Calculated properties

Within OFR2, Br substituting for Se in Nb5Se4 [I4/m] (1 in 12) (remark: doubtful: it includes the strain energy of another functional's geometry) is found to have a substitution energy of 1.41 eV.